Relaxed structures from a DFT study of OH adsorbed on bare zinc-blende ZnS(110)

They can include metastable forms and reference structures, such as a clean host or a free molecule. Learned potentials proposed many of the starting structures, and made any amorphous part.

A slab (HOS30Zn30, net moment 1 μB), relaxed in r2SCAN+rVV10 with the first 24 atoms held:
62
Lattice="11.3905 0 0 0 10.7391 0 0 0 25" pbc="T T F"
S 1.899 3.935 5
S 5.695 3.935 5.001
S 9.492 3.935 5
S 1.899 9.304 5
S 5.695 9.304 5.001
S 9.492 9.304 5
Zn 0 5.002 5.55
Zn 3.797 5.002 5.551
Zn 7.594 5.002 5.551
Zn 0 10.371 5.551
Zn 3.797 10.371 5.551
Zn 7.594 10.371 5.551
S 0 1.351 7.039
S 3.797 1.351 7.039
S 7.594 1.351 7.039
Zn 1.899 2.704 6.959
Zn 5.695 2.704 6.959
Zn 9.492 2.704 6.959
S 0 6.721 7.039
S 3.797 6.72 7.039
S 7.594 6.72 7.039
Zn 1.899 8.074 6.959
Zn 5.695 8.073 6.959
Zn 9.492 8.074 6.959
S 1.882 4.016 8.9
S 5.689 4.032 8.914
S 9.508 4.05 8.933
Zn 3.771 5.37 8.935
Zn 7.595 5.387 8.941
S 1.898 9.317 8.934
S 9.482 9.347 8.944
S 5.694 9.366 8.921
Zn 0.029 10.662 8.898
Zn 3.748 10.673 8.895
Zn 7.588 10.73 8.935
Zn 0.038 5.439 8.997
S 11.318 1.35 10.727
S 3.774 1.35 10.745
S 7.518 1.369 10.812
Zn 1.858 2.658 10.81
S 3.741 6.746 10.765
S 7.59 6.743 10.835
Zn 9.428 2.703 10.863
Zn 5.616 2.757 10.887
Zn 5.64 8.052 10.888
Zn 9.52 8.07 10.947
S 0.046 6.719 10.994
Zn 1.944 7.62 12.095
Zn 7.534 5.023 12.313
Zn 3.755 10.445 12.29
Zn 7.53 10.379 12.29
Zn 11.31 10.471 12.295
Zn 11.284 4.881 12.354
Zn 3.628 5.196 12.662
S 1.803 3.794 12.758
S 5.582 4.044 12.803
S 5.624 9.313 12.834
S 9.366 3.861 12.871
S 9.446 9.355 12.865
S 1.832 9.659 13.119
O 2.708 6.606 13.629
H 3.168 7.215 14.216

A slab (HOS30Zn30, net moment 1 μB), relaxed in r2SCAN+rVV10 with the first 24 atoms held:
62
Lattice="11.3905 0 0 0 10.7391 0 0 0 25" pbc="T T F"
S 1.899 3.935 5
S 5.695 3.935 5.001
S 9.492 3.935 5
S 1.899 9.304 5
S 5.695 9.304 5.001
S 9.492 9.304 5
Zn 0 5.002 5.55
Zn 3.797 5.002 5.551
Zn 7.594 5.002 5.551
Zn 0 10.371 5.551
Zn 3.797 10.371 5.551
Zn 7.594 10.371 5.551
S 0 1.351 7.039
S 3.797 1.351 7.039
S 7.594 1.351 7.039
Zn 1.899 2.704 6.959
Zn 5.695 2.704 6.959
Zn 9.492 2.704 6.959
S 0 6.721 7.039
S 3.797 6.72 7.039
S 7.594 6.72 7.039
Zn 1.899 8.074 6.959
Zn 5.695 8.073 6.959
Zn 9.492 8.074 6.959
Zn 3.793 0.004 8.933
Zn 7.591 0.015 8.944
Zn 11.388 0.009 8.941
S 1.892 4 8.923
S 5.7 4.007 8.915
S 9.493 4 8.934
Zn 3.792 5.349 8.935
Zn 0 5.37 8.94
Zn 7.599 5.369 8.934
S 1.896 9.377 8.929
S 5.696 9.384 8.924
S 9.489 9.383 8.934
S 0.009 1.363 10.832
S 3.788 1.363 10.82
S 7.564 1.375 10.841
S 0.002 6.717 10.835
S 3.801 6.697 10.793
S 7.593 6.732 10.819
Zn 9.486 2.705 10.914
Zn 1.914 2.757 10.929
Zn 5.653 2.757 10.905
Zn 1.92 8.052 10.886
Zn 5.669 8.06 10.872
Zn 9.5 8.072 10.9
Zn 0.004 5 12.348
Zn 7.572 5.019 12.318
Zn 3.792 10.385 12.296
Zn 7.593 10.377 12.305
Zn 11.379 10.374 12.306
S 5.628 4.033 12.811
Zn 3.695 5.374 12.751
S 1.903 9.299 12.835
S 5.685 9.302 12.837
S 1.897 3.942 12.871
S 9.467 3.949 12.86
S 9.486 9.306 12.86
H 4.269 7.404 13.983
O 3.643 6.674 14.114
